{"compound": "tetragonal FeCo₃Ga₂", "space_group": "P4/mmm, no. 123", "system": "Mn_Fe center, 1-in-4 replacement", "method": "DFT-PBEsol", "N(E) within ~0.4 eV of E_F [states/eV per atom]": 0.557, "spin polarization ratio near the Fermi energy [%]": 5.12, "net magnetic moment of the simulation cell (spin only) [μB]": 19.88, "largest on-site spin moment [μB]": 2.942}
{"compound": "tetragonal Mg₂ScZn", "space_group": "P4mm, no. 99", "system": "Cd_Zn center, 1-in-8 replacement", "method": "hybrid DFT (HSE06)", "N(E) within ~0.4 eV of E_F [states/eV per atom]": 0.493}